Crystal  Space group  System  Theory  Work function [eV]
ReB2-type WB2(10-11) surface  P63/mmc  -  r²SCAN  4.72
Pt4CuAg3  P2/m  (110) surface  r2SCAN+rVV10  5.00
orthorhombic NaPtGa2(011) surface  Pnma  -  r2SCAN+rVV10  3.25
cubic CoNiBe2(210) surface  Fm-3m  spin polarisation off  r²SCAN  4.61
trigonal LiPd2Al3(01-12) surface  P-3m1  -  r²SCAN  3.96
orthorhombic Sc2B3C(131) surface  Cmcm  -  r²SCAN  3.79
trigonal ScAl2Ge2(0001) surface  P-3m1  -  r²SCAN  4.08
tetragonal Ca3Pt2(100) surface  P4/mbm  -  r²SCAN  2.88